Relaxed structures from a DFT study of the aqueous cleavage of the P-O bond of PO(OH)2-OPO(OH)2 (a cluster model of phosphosilicate glass) by water; 3 further explicit waters

They can include metastable forms and fragments. Learned potentials proposed many of the starting structures.

An intermediate (12 H, 11 O and 2 P atoms, singlet), relaxed in B3LYP-D4 in a continuum of water:
25
pbc="F F F"
O -2.081 1.725 -0.824
P -0.811 1.29 -0.07
O 0.246 0.652 -1.022
O -0.224 2.607 0.472
O -1.179 0.287 1.039
P -0.654 -2.84 -1.841
O -0.397 -4.291 -1.843
O -1.874 -2.271 -2.456
O 0.341 -1.923 -1.21
O 0.475 -1.468 1.573
O -3.3 0.025 -2.191
O 1.795 2.525 1.955
O 2.773 -0.033 1.955
H 0.234 -0.357 -1.132
H 0.631 2.557 1.082
H -2.749 -0.791 -2.293
H 0.572 -1.874 0.687
H 1.336 -1.009 1.741
H -0.456 -0.468 1.311
H -2.586 1.002 -1.403
H -3.447 0.355 -3.092
H 2.194 1.618 1.957
H 2.49 3.117 1.627
H 3.275 -0.258 2.757
H 3.394 -0.179 1.222
